Computed values

r2SCAN gives rhombohedral La2AuAl6Si4 (lanthanum gold aluminum silicide) (R-3m) an optical reflectivity R at 450 nm of 48 %, an optical reflectivity R at 550 nm of 47 %, an optical reflectivity R at 633 nm of 46 % and an optical reflectivity R at 650 nm of 47 %.